an optimally tuned hybrid (PBE-based, with a spin-orbit correction) run on silver zinc indium selenide (AgZn₂InSe₄) (I4̄2m) finished: calculated E_g,dir − E_g,fund (OT hybrid functional) = 0.00 eV
an optimally tuned hybrid (PBE-based) run on calcium vanadium oxide (CaV₂O₆) (C2/m) finished: calculated E_g,dir − E_g,fund (OT hybrid functional) = 0.02 eV, short-range HFX fraction α_SR (tuned) = 22.3 %, mean-square spread of the Wannier orbital chosen for optimal tuning = 1.07 Å²
an optimally tuned hybrid (PBE-based, with a spin-orbit correction) run on sulvanite Cu3NbSe4 (P-43m) finished: calculated E_g,dir − E_g,fund (OT hybrid functional) = 0.55 eV
an optimally tuned hybrid (PBE-based, with a spin-orbit correction) run on barium niobium oxide (Ba₂Nb₂O₇) (P1̄) finished: calculated E_g,dir − E_g,fund (OT hybrid functional) = 0.04 eV